Calculated properties

AgBaGaMg₂ (I4mm), on the lattice of BaMg2InGa
functional: DFT-HSE06
calculated band gap: 0.0 eV

BeCd₂SeTe₃Zn (Amm2)
functional: HISS+SOC
calculated band gap: 1.8 eV